First-principles data

Crystal, Symmetry, Theory, Remark, Formation enthalpy [eV per atom]
Ca4P2BrCl, I-4, vdW-DF2, doubtful: it includes the strain energy of another functional's geometry, -1.61
hexagonal Cu5Pd, "P-62m, No. 189", PET-MAD-S 1.6 (machine-learned potential), -, -0.06